DFT results

1. CuAlGeSe4 (I-4), -1% biaxial strain in the (100) plane: PET-MAD-S 1.6 (machine-learned potential) strain-induced change in total energy 1.013 meV per atom, mean biaxial stress (tension positive) -0.701 GPa
2. cubic BaTiO3 (Pm-3m), +2.25% shear strain between [110] and [001]: PET-OMAD-S (machine-learned potential) strain-induced change in total energy 2.457 meV per atom, shear stress component 2.787 GPa
3. zinc oxide (ZnO), uniaxial [11-20] strain of -0.75%: Tersoff (force field) strain-induced change in total energy 0.327 meV per atom, uniaxial stress (+ tensile, − compressive) -1.226 GPa
4. cubic perovskite cesium cadmium chloride, +1% equibiaxial strain in (001): DFT-LDA strain-induced change in total energy 1.011 meV per atom, mean biaxial stress (tension positive) 0.824 GPa
5. Sn$_{3}$S$_{2}$Se (P-3m1), applied [0001]–[1-100] shear of +3.6%: GGA-PBEsol strain-induced change in total energy 5.360 meV per atom, shear stress component 1.966 GPa
6. demicheleite-(Br) (bismuth sulfobromide) (Pnma), +2% equibiaxial strain in (010): PET-MAD-S 1.6+D3(BJ) (machine-learned potential) strain-induced change in total energy 2.628 meV per atom, mean biaxial stress (tension positive) 0.741 GPa
7. Sn3Si (P-4m2), -4.5% biaxial strain in the (100) plane: PBE+SOC strain-induced change in total energy 38.18 meV per atom, mean biaxial stress (tension positive) -4.224 GPa
8. Ti3CuAl2 (P2/m), +6.75% shear strain between [001] and [010]: EAM (force field) strain-induced change in total energy 6.425 meV per atom, shear stress component 1.793 GPa
9. Sn$_{2}$Si$_{4}$C$_{5}$Ge (P3m1), +3.6% equibiaxial strain in (10-10): SevenNet-0 (machine-learned potential) strain-induced change in total energy 28.00 meV per atom, mean biaxial stress (tension positive) 8.637 GPa
10. Ga$_{3}$AsSb$_{2}$ (Imm2), uniaxial [100] strain of -2.4%: PBE+D3 strain-induced change in total energy 4.794 meV per atom, uniaxial stress (+ tensile, − compressive) -2.187 GPa
11. ordered In$_{0.75}$Ga$_{0.25}$N (P6$_{3}$mc), +2% equibiaxial strain in (10-10): GFN1-xTB (tight binding) strain-induced change in total energy 5.666 meV per atom, mean biaxial stress (tension positive) 2.781 GPa
12. Zn$_{3}$P$_{2}$O$_{8}$ (C2/c), uniaxial ε_[001] = +2.4%, ε$_{⊥}$ = 0: MACE-MPA-0 (machine-learned potential) strain-induced change in total energy 1.378 meV per atom, uniaxial stress (+ tensile, − compressive) 1.375 GPa